Simulation summary

| Crystal | Symmetry | Functional | Formation energy from the elements [eV/atom] |
|---|---|---|---|
| orthorhombic LuCuO3 | Pna21 | r2SCAN+U | -2.26 |
| tetragonal Ca3Pm3Tl2ON | P4mm | r2SCAN+rVV10 | -1.33 |
| rhombohedral Sc3WN5 | R-3m | DFT-r2SCAN | -1.59 |
| cubic KSrGeNbO6 | F-43m | DFT-r2SCAN | -2.61 |
| hexagonal YNi2Al2Si | P6/mmm | DFT-r2SCAN | -0.69 |
| triclinic Au2WSiTe5 | P-1 | r2SCAN+rVV10 | -0.04 |
| monoclinic ScAs3S6 | P21/c | r2SCAN+rVV10 | -0.67 |
| hexagonal BaAlSn3 | P-6m2 | DFT-r2SCAN | -0.30 |
| monoclinic Ag2BiGeO5 | Cc | r2SCAN+rVV10 | -1.02 |
| monoclinic Nb2O3 | C2/c | DFT-r2SCAN | -2.43 |
| rhombohedral SrYMgZr2N5 | R3m | DFT-r2SCAN | -1.60 |
| CsKCoH3 | P3m1 | DFT-r2SCAN | -0.15 |